Relaxed structures from a DFT study of interstitial O near the interface of amorphous Al2O3 on β-Ga2O3(-201)

They can include metastable forms and reference structures, such as a clean host or a free molecule. Learned potentials proposed many of the starting structures, and made any amorphous part.

A periodic cell (Al48Ga60O163), relaxed in r2SCAN:
271
Lattice="10.5862 0 0 0.3246 10.5813 0 0 0 25.3893" pbc="T T T"
Al 0.46 9.935 0.025
Ga 5.967 8.681 0.121
Ga 3.676 6.659 0.21
Ga 9.879 2.259 0.345
Ga 7.827 0.144 0.415
Ga 1.691 4.24 0.439
O 3.377 4.86 0.832
O 5.445 6.941 0.788
O 7.602 9.077 1.038
O 0.987 2.676 1.091
O 0.398 5.518 1.078
O 4.768 9.951 1.108
O 9.589 0.468 1.181
O 3.884 1.913 1.24
O 6.206 4.018 1.163
O 8.388 6.132 1.164
O 6.65 1.431 1.269
O 2.611 7.691 1.285
O 10.488 8.491 1.31
O 1.85 10.428 1.314
O 8.816 3.381 1.419
Ga 6.457 5.881 2.018
Ga 4.342 3.76 2.087
Ga 2.08 1.6 2.228
Ga 1.04 7.183 2.241
Ga 8.691 8.022 2.181
Ga 3.216 9.274 2.161
Ga 5.073 0.788 2.416
Ga 7.272 2.893 2.482
Ga 9.385 4.943 2.476
Ga 10.844 10.109 2.626
O 4.944 5.304 3.135
O 2.77 3.204 3.171
O 7.124 7.355 3.157
O 3.319 0.382 3.296
O 5.507 2.521 3.337
O 9.896 6.712 3.259
O 7.669 4.634 3.36
O 2.074 6.029 3.431
O 4.287 8.185 3.42
O 1.49 8.828 3.406
O 0.632 1.072 3.489
O 9.262 9.441 3.457
O 6.455 10.252 3.515
O 8.326 1.762 3.605
O 10.524 3.928 3.575
Ga 3.786 6.492 3.953
Ga 5.989 8.53 4.011
Ga 10.013 2.26 4.145
Ga 1.663 4.354 4.069
Ga 7.797 0.095 4.154
Ga 9.757 6.881 5.127
Ga 3.195 0.518 5.151
Ga 5.38 2.644 5.192
Ga 7.564 4.766 5.205
Ga 1.383 8.951 5.244
O 4.894 0.957 5.722
O 9.267 5.207 5.731
O 0.852 7.276 5.743
O 7.075 3.082 5.757
O 3.068 9.43 5.752
O 4.227 3.837 5.944
O 1.497 4.485 5.936
O 6.413 5.958 5.946
O 3.67 6.601 5.865
O 8.61 8.055 5.941
O 5.864 8.703 5.897
O 7.687 0.256 5.996
O 2.065 1.713 5.963
O 9.875 2.388 5.995
O 10.793 10.164 5.974
Ga 4.856 5.379 6.94
Ga 4.103 8.345 6.936
Ga 0.506 1.129 6.978
Ga 8.109 2.023 7.008
Ga 2.682 3.248 6.971
Ga 10.296 4.14 6.981
Ga 1.904 6.229 6.952
Ga 7.058 7.487 6.951
Ga 9.237 9.584 6.98
Ga 6.257 10.477 6.97
O 9.318 0.772 7.995
O 6.548 1.44 8.006
O 0.924 2.897 7.991
O 8.74 3.566 8.014
O 3.109 5.019 7.987
O 0.358 5.652 8.01
O 5.283 7.117 7.975
O 2.535 7.77 7.959
O 7.463 9.223 7.984
O 4.72 9.88 7.979
O 1.542 0.057 8.208
O 3.722 2.187 8.209
O 5.894 4.32 8.213
O 8.094 6.427 8.207
O 10.277 8.519 8.213
Ga 3.241 0.497 8.751
Ga 5.404 2.643 8.781
Ga 7.584 4.763 8.785
Ga 9.787 6.845 8.79
Ga 1.389 8.953 8.771
Ga 9.194 0.902 9.848
Ga 0.792 3.036 9.846
Ga 5.181 7.241 9.837
Ga 7.353 9.35 9.845
Ga 2.969 5.153 9.851
O 0.303 1.351 10.393
O 2.491 3.469 10.408
O 4.663 5.579 10.432
O 6.867 7.674 10.422
O 9.042 9.799 10.402
O 3.117 0.612 10.608
O 8.021 2.103 10.604
O 10.232 4.235 10.64
O 4.003 8.4 10.627
O 1.265 9.078 10.628
O 6.178 10.554 10.587
O 5.281 2.775 10.653
O 7.487 4.899 10.65
O 1.829 6.331 10.675
O 9.68 6.989 10.657
Ga 1.355 0.259 11.598
Ga 6.476 1.504 11.617
Ga 8.665 3.646 11.616
Ga 4.644 9.944 11.603
Ga 3.52 2.416 11.657
Ga 5.673 4.529 11.671
Ga 0.268 5.761 11.702
Ga 7.909 6.629 11.704
Ga 2.467 7.84 11.691
Ga 10.091 8.734 11.652
O 1.976 1.792 12.612
O 10.706 10.284 12.613
O 4.712 1.152 12.658
O 6.929 3.328 12.685
O 4.128 3.95 12.734
O 6.352 6.034 12.708
O 8.537 8.174 12.666
O 2.88 9.59 12.658
O 7.509 0.421 12.802
O 9.69 2.566 12.798
O 9.142 5.449 12.782
O 0.711 7.549 12.777
O 5.679 8.875 12.838
O 1.311 4.675 12.885
O 3.468 6.798 13.024
Ga 9.2 0.888 13.331
Ga 0.802 2.983 13.354
Ga 7.359 9.332 13.427
Ga 5.187 7.221 13.533
Ga 2.944 5.125 13.593
Al 4.532 1.14 14.419
Al 6.914 3.88 14.367
Al 2.78 9.701 14.421
Al 9.203 5.562 14.625
Al 0.602 7.678 14.587
O 6.238 1.324 14.942
O 4.416 10.115 14.944
O 8.562 3.948 14.988
O 1.281 0.215 15.122
O 0.258 6.022 15.089
O 9.085 0.939 15.169
O 3.436 2.26 15.24
O 0.687 2.863 15.166
O 5.688 4.938 15.154
O 2.197 8.224 15.168
O 5.964 2.716 15.289
O 5.339 7.469 15.346
O 7.297 9.459 15.281
O 8.06 6.713 15.375
O 10.028 8.768 15.391
O 2.862 4.887 15.454
Al 4.33 3.796 15.836
Al 1.824 1.699 15.972
Al 9.618 2.759 16.134
Al 7.402 0.572 16.152
Al 6.478 6.272 16.176
Al 5.55 9.081 16.181
Al 10.556 10.362 16.157
Al 8.536 8.271 16.434
Al 1.284 5.22 16.515
O 8.027 2.199 17.023
O 10.285 4.282 17.001
Al 2.355 8.358 16.979
O 0.135 1.412 17.098
O 5.7 0.057 17.152
O 1.494 6.863 17.336
O 6.724 7.924 17.332
O 3.957 9.079 17.288
O 8.759 10.138 17.269
O 2.626 1.07 17.523
O 4.644 3.702 17.526
O 7.07 5.133 17.475
O 1.064 9.513 17.455
O 9.355 7.211 17.715
Al 4.106 0.163 17.939
O 1.885 4.327 18.063
Al 7.324 3.386 18.176
Al 1.097 0.488 18.292
Al 8.435 5.838 18.434
Al 3.513 4.199 18.71
Al 0.356 7.475 18.714
Al 7.747 0.488 18.834
Al 10.623 4.112 18.753
O 8.742 4.153 19.015
O 6.609 1.97 19.106
Al 6.645 8.173 19.125
O 10.662 5.813 19.547
O 2.102 7.95 19.624
O 4.375 0.464 19.677
O 4.106 5.576 19.678
O 7.556 6.73 19.714
O 4.942 8.317 19.73
O 7.524 9.577 19.701
O 9.085 0.685 19.91
O 0.498 2.804 19.865
O 10.3 8.62 19.933
O 1.149 0.189 19.955
O 3.494 2.961 20.014
Al 3.585 7.192 20.14
Al 5.197 2.139 20.258
Al 1.951 3.03 20.843
Al 4.432 9.717 20.793
Al 10.496 1.294 20.889
Al 1.23 9.141 20.852
Al 9.048 9.598 20.88
O 5.843 3.746 20.976
Al 5.008 5.303 21.318
Al 0.307 5.808 21.293
Al 7.99 6.48 21.411
O 1.643 4.641 21.666
O 4.069 6.871 21.824
O 2.921 9.436 21.763
O 9.238 5.239 21.871
O 8.64 8.027 21.931
O 10.595 10.25 21.926
O 5.416 1.498 21.954
O 1.58 1.801 21.984
O 0.901 7.307 21.996
O 6.39 6.256 22.054
O 5.54 9.329 22.1
O 9.49 2.209 22.246
O 8.138 10.543 22.326
Al 6.154 0.09 22.746
Al 5.617 3.152 22.758
O 4.28 4.406 22.754
Al 5.477 7.645 22.827
Al 8.895 3.737 22.904
Al 9.262 0.645 23.215
Al 2.638 4.758 23.16
O 7.197 3.717 23.505
Al 3.104 9.411 23.555
Al 1.74 1.715 23.699
Al 0.976 7.365 23.725
Al 8.62 8.288 23.679
O 6.913 7.953 23.998
O 3.058 0.526 24.117
O 2.063 3.407 24.159
O 2.189 6.126 24.22
O 9.864 7.04 24.247
O 4.267 8.162 24.199
O 1.523 8.949 24.256
O 0.235 1.025 24.372
O 5.274 2.42 24.404
O 9.759 4.134 24.425
O 9.409 9.725 24.407
O 6.204 10.502 24.506
O 8.256 1.672 24.683
Al 4.495 0.975 25.146
Al 6.821 2.884 25.146
Al 9.585 5.655 25.298

A periodic cell (Al48Ga60O163, charge -2), relaxed in r2SCAN:
271
Lattice="10.5862 0 0 0.3246 10.5813 0 0 0 25.3893" pbc="T T T"
Al 0.453 9.942 0.023
Ga 5.959 8.688 0.119
Ga 3.667 6.67 0.213
Ga 9.87 2.268 0.341
Ga 7.821 0.151 0.415
Ga 1.686 4.248 0.444
O 3.374 4.867 0.834
O 5.44 6.946 0.788
O 7.598 9.082 1.032
O 0.98 2.68 1.088
O 0.389 5.524 1.077
O 4.761 9.961 1.112
O 9.585 0.474 1.178
O 3.877 1.92 1.245
O 6.201 4.024 1.164
O 8.381 6.138 1.168
O 6.644 1.439 1.272
O 2.604 7.702 1.29
O 10.485 8.499 1.311
O 1.845 10.436 1.316
O 8.813 3.392 1.424
Ga 6.453 5.891 2.025
Ga 4.337 3.77 2.097
Ga 2.074 1.611 2.235
Ga 8.688 8.033 2.185
Ga 3.21 9.283 2.176
Ga 1.037 7.196 2.257
Ga 5.067 0.799 2.43
Ga 7.27 2.904 2.491
Ga 9.382 4.954 2.488
Ga 10.841 10.121 2.628
O 4.939 5.317 3.135
O 2.762 3.218 3.17
O 7.118 7.369 3.153
O 3.314 0.394 3.304
O 5.503 2.535 3.342
O 9.895 6.726 3.263
O 7.666 4.647 3.365
O 2.08 6.032 3.425
O 4.293 8.189 3.414
O 1.487 8.842 3.413
O 9.256 9.455 3.449
O 0.627 1.086 3.484
O 6.461 10.256 3.506
O 8.333 1.765 3.596
O 10.531 3.933 3.568
Ga 3.787 6.502 3.973
Ga 5.989 8.539 4.028
Ga 1.664 4.366 4.089
Ga 7.797 0.105 4.168
Ga 10.012 2.272 4.161
Ga 9.759 6.903 5.146
Ga 3.194 0.537 5.171
Ga 5.382 2.662 5.211
Ga 7.567 4.786 5.223
Ga 1.381 8.971 5.264
O 4.905 0.964 5.704
O 7.089 3.09 5.737
O 9.281 5.218 5.713
O 0.869 7.28 5.722
O 3.078 9.436 5.735
O 4.227 3.86 5.944
O 1.502 4.503 5.945
O 6.415 5.982 5.946
O 3.677 6.615 5.87
O 8.607 8.08 5.939
O 5.867 8.717 5.899
O 7.69 0.274 5.997
O 2.064 1.738 5.965
O 9.884 2.41 5.999
O 10.79 10.19 5.971
Ga 0.505 1.152 7.008
Ga 8.114 2.048 7.025
Ga 2.687 3.268 7.001
Ga 10.3 4.165 7.003
Ga 4.864 5.398 6.968
Ga 1.904 6.251 6.978
Ga 7.064 7.508 6.982
Ga 4.107 8.363 6.951
Ga 9.238 9.608 7.012
Ga 6.264 10.498 6.986
O 2.536 7.798 7.949
O 9.322 0.802 7.998
O 6.544 1.471 7.986
O 0.93 2.921 8.008
O 8.736 3.605 7.991
O 3.115 5.038 7.998
O 0.353 5.684 8.008
O 5.291 7.138 7.985
O 7.466 9.247 7.988
O 4.715 9.907 7.959
O 1.562 0.065 8.194
O 3.745 2.193 8.198
O 5.917 4.326 8.2
O 8.111 6.429 8.2
O 10.313 8.504 8.166
Ga 3.253 0.514 8.78
Ga 5.416 2.662 8.818
Ga 7.592 4.777 8.832
Ga 9.786 6.87 8.833
Ga 1.393 8.973 8.796
Ga 9.177 0.946 9.883
Ga 0.807 3.057 9.888
Ga 2.991 5.165 9.887
Ga 5.205 7.272 9.872
Ga 7.371 9.404 9.884
O 9.124 9.773 10.275
O 0.311 1.36 10.375
O 2.521 3.472 10.406
O 4.694 5.594 10.414
O 6.904 7.708 10.394
O 5.836 0.033 10.533
O 8.015 2.221 10.516
O 3.12 0.626 10.616
O 10.247 4.282 10.636
O 4.024 8.438 10.631
O 1.287 9.092 10.635
O 5.292 2.82 10.663
O 7.495 4.944 10.675
O 1.841 6.359 10.665
O 9.681 7.023 10.688
Ga 1.378 0.274 11.606
Ga 6.495 1.559 11.637
Ga 8.663 3.703 11.648
Ga 4.67 10.001 11.646
Ga 3.55 2.438 11.726
Ga 5.698 4.572 11.72
Ga 0.282 5.796 11.727
Ga 2.487 7.871 11.701
Ga 10.057 8.787 11.698
Ga 7.909 6.725 11.775
O 7.745 0.373 12.403
O 1.962 1.825 12.58
O 10.759 10.303 12.618
O 4.739 1.192 12.668
O 6.928 3.336 12.723
O 4.132 4.003 12.721
O 6.332 6.125 12.652
O 8.499 8.288 12.697
O 2.908 9.612 12.673
O 9.723 2.602 12.769
O 9.143 5.456 12.802
O 0.716 7.549 12.776
O 5.709 8.928 12.835
O 1.343 4.7 12.886
O 3.485 6.822 13.012
Ga 9.229 0.922 13.301
Ga 0.827 3.012 13.368
Ga 5.204 7.282 13.535
Ga 7.316 9.577 13.53
Ga 2.974 5.157 13.628
Al 2.849 9.736 14.445
O 6.53 0.618 14.48
Al 4.832 1.201 14.543
Al 6.807 3.65 14.509
Al 9.181 5.448 14.649
Al 0.638 7.634 14.584
O 8.521 3.826 15.006
O 4.463 10.147 15.009
O 1.274 0.166 15.145
O 9.133 0.899 15.138
O 5.707 4.954 15.105
O 0.252 5.975 15.085
O 2.237 8.215 15.149
O 3.354 2.213 15.18
O 0.659 2.833 15.166
O 5.691 2.595 15.296
O 8.08 6.579 15.435
O 5.279 7.435 15.352
O 10.079 8.702 15.404
O 7.37 9.116 15.391
O 2.86 4.87 15.468
Al 4.357 3.707 15.807
Al 1.837 1.669 15.929
Al 7.376 0.471 16.03
Al 9.607 2.688 16.129
Al 6.438 6.222 16.156
Al 5.589 9.019 16.174
Al 10.548 10.318 16.158
Al 8.577 8.154 16.366
Al 1.284 5.188 16.504
Al 2.376 8.335 16.948
O 8.016 2.126 17.033
O 10.272 4.248 16.991
O 5.744 0.044 17.114
O 0.13 1.378 17.108
O 8.794 10.128 17.229
O 1.501 6.846 17.332
O 3.967 9.056 17.317
O 6.625 7.796 17.384
O 2.634 1.051 17.517
O 4.606 3.707 17.53
O 7.033 5.069 17.478
O 1.075 9.464 17.473
O 9.345 7.173 17.728
Al 4.127 0.153 17.883
Al 7.311 3.351 18.148
O 1.852 4.323 18.093
Al 1.118 0.455 18.262
Al 8.379 5.812 18.411
Al 7.745 0.487 18.724
Al 10.602 4.112 18.743
Al 3.488 4.196 18.706
Al 0.35 7.468 18.695
O 8.728 4.14 19.011
O 6.587 1.967 19.103
Al 6.618 8.141 19.119
O 4.375 0.451 19.647
O 10.664 5.808 19.555
O 4.078 5.563 19.707
O 7.537 6.702 19.722
O 2.084 7.939 19.657
O 7.509 9.566 19.652
O 4.929 8.295 19.77
O 1.121 0.2 19.94
O 9.037 0.681 19.891
O 0.462 2.817 19.888
O 10.285 8.617 19.925
O 3.478 2.957 20.024
Al 5.183 2.131 20.237
Al 3.565 7.183 20.159
Al 10.453 1.297 20.848
Al 1.93 3.027 20.838
Al 1.208 9.153 20.832
Al 9.012 9.604 20.828
Al 4.418 9.72 20.774
O 5.828 3.74 20.991
Al 4.992 5.295 21.324
Al 0.296 5.804 21.289
Al 7.976 6.471 21.406
O 1.63 4.637 21.678
O 2.904 9.449 21.758
O 9.225 5.236 21.881
O 4.045 6.86 21.851
O 8.618 8.025 21.917
O 10.572 10.258 21.908
O 5.391 1.493 21.951
O 1.576 1.802 21.988
O 0.877 7.297 22.01
O 6.375 6.255 22.062
O 5.508 9.334 22.108
O 9.466 2.207 22.243
O 8.117 10.531 22.329
Al 6.133 0.09 22.741
Al 5.599 3.144 22.754
O 4.27 4.404 22.772
Al 5.459 7.646 22.823
Al 8.878 3.735 22.901
Al 9.253 0.637 23.195
Al 2.627 4.763 23.16
O 7.181 3.713 23.509
Al 3.093 9.416 23.544
Al 1.732 1.721 23.695
Al 0.959 7.365 23.731
Al 8.606 8.3 23.659
O 6.901 7.961 23.995
O 3.045 0.527 24.125
O 2.054 3.413 24.165
O 2.175 6.128 24.231
O 4.253 8.168 24.206
O 9.844 7.047 24.252
O 1.514 8.951 24.256
O 0.226 1.029 24.369
O 5.261 2.416 24.407
O 9.742 4.134 24.427
O 9.404 9.729 24.402
O 6.191 10.504 24.506
O 8.244 1.676 24.686
Al 6.806 2.883 25.149
Al 4.482 0.972 25.155
Al 9.572 5.658 25.301

A periodic cell (Al48Ga60O163, charge -1, net moment 1 μB), relaxed in r2SCAN:
271
Lattice="10.5862 0 0 0.3246 10.5813 0 0 0 25.3893" pbc="T T T"
Al 0.464 9.952 0.025
Ga 5.967 8.689 0.115
Ga 3.678 6.664 0.214
Ga 9.879 2.262 0.35
Ga 7.822 0.152 0.405
Ga 1.692 4.244 0.457
O 3.38 4.863 0.836
O 5.449 6.94 0.774
O 7.605 9.081 1.028
O 0.987 2.676 1.091
O 0.405 5.528 1.075
O 4.771 9.957 1.105
O 9.589 0.472 1.178
O 3.888 1.919 1.243
O 6.207 4.025 1.169
O 8.391 6.135 1.159
O 6.649 1.435 1.27
O 2.608 7.696 1.28
O 10.489 8.494 1.305
O 1.85 10.432 1.314
O 8.804 3.385 1.409
Ga 6.449 5.88 2.017
Ga 4.339 3.757 2.095
Ga 2.076 1.597 2.235
Ga 1.04 7.184 2.247
Ga 8.688 8.021 2.176
Ga 3.216 9.273 2.163
Ga 5.071 0.783 2.422
Ga 7.267 2.889 2.49
Ga 9.375 4.943 2.479
Ga 10.838 10.104 2.627
O 4.941 5.302 3.132
O 7.117 7.35 3.143
O 2.763 3.202 3.169
O 3.314 0.374 3.296
O 5.502 2.514 3.344
O 9.891 6.707 3.256
O 7.668 4.624 3.367
O 2.075 6.016 3.42
O 4.287 8.171 3.406
O 1.484 8.821 3.403
O 9.253 9.437 3.445
O 0.627 1.07 3.483
O 6.452 10.237 3.507
O 8.327 1.75 3.596
O 10.523 3.917 3.559
Ga 3.782 6.483 3.963
Ga 5.985 8.516 4.015
Ga 10.009 2.255 4.15
Ga 1.658 4.348 4.078
Ga 7.79 0.086 4.155
Ga 9.745 6.855 5.133
Ga 3.184 0.489 5.158
Ga 5.368 2.616 5.208
Ga 7.561 4.734 5.22
Ga 1.37 8.926 5.249
O 4.888 0.921 5.71
O 9.27 5.173 5.72
O 0.851 7.239 5.719
O 3.064 9.391 5.732
O 7.07 3.044 5.75
O 4.214 3.808 5.949
O 1.492 4.458 5.939
O 3.666 6.568 5.862
O 8.583 8.023 5.925
O 5.85 8.66 5.891
O 10.766 10.142 5.942
O 7.663 0.228 5.99
O 2.056 1.688 5.963
O 9.868 2.37 5.992
O 6.4 5.911 5.959
Ga 4.092 8.3 6.934
Ga 0.484 1.102 6.972
Ga 8.086 1.996 7.023
Ga 2.674 3.215 6.994
Ga 10.285 4.111 6.999
Ga 4.849 5.333 6.969
Ga 1.889 6.197 6.955
Ga 7.042 7.446 6.965
Ga 9.217 9.551 6.973
Ga 6.243 10.444 6.975
O 2.518 7.738 7.938
O 9.296 0.737 7.967
O 6.529 1.402 8.017
O 0.914 2.866 8.001
O 8.722 3.543 8.003
O 3.102 4.99 7.988
O 0.343 5.627 8.006
O 5.267 7.066 7.983
O 7.439 9.181 7.975
O 4.703 9.841 7.954
O 10.274 8.455 8.15
O 1.522 0.002 8.155
O 3.728 2.14 8.209
O 5.879 4.249 8.247
O 8.082 6.369 8.199
Ga 3.212 0.448 8.723
Ga 7.566 4.716 8.825
Ga 9.764 6.813 8.803
Ga 1.364 8.91 8.759
Ga 5.392 2.578 8.867
Ga 9.164 0.851 9.829
Ga 7.327 9.3 9.849
Ga 0.781 2.98 9.878
Ga 2.974 5.125 9.858
Ga 5.166 7.18 9.865
O 0.272 1.277 10.336
O 9.068 9.705 10.284
O 2.499 3.434 10.368
O 6.865 7.612 10.393
O 8.038 2.136 10.522
O 4.672 5.504 10.456
O 3.065 0.537 10.554
O 3.982 8.357 10.596
O 1.234 9.021 10.597
O 6.171 10.519 10.605
O 10.239 4.2 10.661
O 7.474 4.857 10.683
O 1.821 6.295 10.664
O 9.655 6.948 10.66
O 5.271 2.662 10.753
Ga 1.36 0.202 11.547
Ga 6.643 1.437 11.617
Ga 4.593 9.923 11.634
Ga 3.444 2.409 11.681
Ga 8.667 3.641 11.658
Ga 0.253 5.756 11.705
Ga 7.874 6.614 11.744
Ga 2.447 7.806 11.677
Ga 10.038 8.721 11.674
Ga 5.685 4.46 11.761
O 1.768 1.858 12.446
O 7.966 0.266 12.505
O 2.849 9.476 12.635
O 6.966 3.266 12.743
O 6.322 5.999 12.711
O 8.469 8.173 12.656
O 10.838 10.182 12.651
O 3.953 0.998 12.838
O 9.679 2.57 12.847
O 4.103 3.908 12.761
O 9.132 5.4 12.798
O 0.671 7.492 12.767
O 5.653 8.785 12.776
O 1.307 4.695 12.903
O 3.456 6.765 13.022
O 5.897 0.688 13.17
Ga 7.288 9.489 13.326
Ga 9.411 0.842 13.379
Ga 0.771 3.028 13.385
Ga 5.177 7.194 13.513
Ga 2.942 5.112 13.597
Al 2.856 9.73 14.386
Al 4.753 1.136 14.488
Al 6.955 3.381 14.534
Al 9.181 5.48 14.629
Al 0.6 7.673 14.572
O 4.495 10.087 15.005
O 1.347 0.235 15.105
O 8.588 3.843 15.068
O 0.237 6.011 15.103
O 2.208 8.248 15.137
O 9.115 0.983 15.189
O 6.298 1.89 15.236
O 0.77 2.881 15.204
O 5.771 4.582 15.187
O 7.287 9.512 15.216
O 3.575 2.274 15.298
O 8.065 6.65 15.377
O 5.364 7.324 15.356
O 10.032 8.771 15.384
O 2.865 4.924 15.473
Al 1.92 1.689 15.947
Al 4.262 3.831 15.902
Al 7.338 0.651 16.114
Al 6.505 6.083 16.068
Al 9.686 2.728 16.198
Al 5.592 9.029 16.157
Al 10.519 10.357 16.2
Al 8.511 8.283 16.397
Al 1.276 5.242 16.523
Al 2.38 8.369 16.933
O 10.306 4.282 17.035
O 5.729 0.081 17.12
O 0.17 1.397 17.11
O 8.13 2.178 17.183
O 8.77 10.168 17.215
O 1.513 6.886 17.329
O 6.772 7.998 17.311
O 3.987 9.052 17.298
O 2.666 1.06 17.518
O 7.08 5.123 17.491
O 1.08 9.503 17.46
O 4.649 3.731 17.566
O 9.372 7.242 17.7
Al 4.146 0.15 17.914
O 1.902 4.37 18.088
Al 1.141 0.48 18.28
Al 7.383 3.414 18.252
Al 8.429 5.898 18.419
Al 3.52 4.236 18.744
Al 0.378 7.528 18.694
Al 7.806 0.574 18.765
Al 10.645 4.173 18.785
O 6.617 2.018 19.139
O 8.766 4.242 19.069
Al 6.677 8.249 19.092
O 10.708 5.871 19.557
O 2.124 7.988 19.641
O 4.394 0.491 19.661
O 4.123 5.612 19.695
O 7.562 6.794 19.699
O 4.975 8.359 19.73
O 7.558 9.654 19.665
O 9.114 0.735 19.892
O 0.505 2.859 19.892
O 10.318 8.665 19.925
O 1.174 0.228 19.953
O 3.5 2.995 20.042
Al 3.614 7.237 20.135
Al 5.2 2.165 20.261
Al 9.056 9.655 20.849
Al 4.452 9.757 20.788
Al 10.514 1.332 20.88
Al 1.958 3.07 20.864
Al 1.246 9.177 20.851
O 5.849 3.78 20.991
Al 5.022 5.341 21.329
Al 0.327 5.858 21.299
Al 8.005 6.524 21.39
O 1.654 4.681 21.687
O 4.091 6.915 21.825
O 2.942 9.479 21.767
O 9.253 5.286 21.872
O 8.65 8.071 21.917
O 10.608 10.292 21.917
O 5.411 1.53 21.962
O 1.594 1.831 21.995
O 6.412 6.289 22.048
O 0.914 7.355 22.007
O 5.561 9.365 22.096
O 9.502 2.246 22.247
O 7.825 0.009 22.312
Al 6.169 0.127 22.743
Al 5.625 3.184 22.764
O 4.295 4.449 22.773
Al 5.496 7.682 22.819
Al 8.908 3.775 22.898
Al 9.274 0.675 23.206
Al 2.65 4.784 23.177
O 7.21 3.744 23.509
Al 3.121 9.441 23.556
Al 1.75 1.739 23.708
Al 0.991 7.396 23.733
Al 8.635 8.31 23.666
O 6.929 7.976 23.993
O 3.071 0.555 24.125
O 2.072 3.431 24.169
O 2.209 6.161 24.224
O 9.877 7.064 24.246
O 4.289 8.198 24.199
O 1.539 8.979 24.259
O 0.242 1.046 24.373
O 5.289 2.446 24.41
O 9.768 4.161 24.422
O 9.419 9.747 24.395
O 6.222 10.527 24.505
O 8.261 1.688 24.682
Al 4.513 0.998 25.15
Al 6.84 2.908 25.15
Al 9.595 5.677 25.296
